Computed values

crystal  system  method  remark  shortest Ni-Ni distance within the cluster [Å]  shortest distance to a surface O atom [Å]  net Bader charge on the cluster [e]  net Hirshfeld spin moment on the cluster [μB]  adhesion energy against the free cluster frozen in this shape (positive if bound) [eV]
cluster of 5 Ni atoms on the clean rutile TiO2(110) surface  most stable structure that is 3D or stands on the surface  r²SCAN+rVV10  depends on the slab's thickness  2.28  1.96  1.50  1.4  6.49
supported Ni6 cluster on the bare (10-10) facet of ZnO in the wurtzite (B4) structure  most stable structure that is 3D or stands on the surface  r²SCAN+rVV10  -  2.23  1.86  0.87  5.5  8.23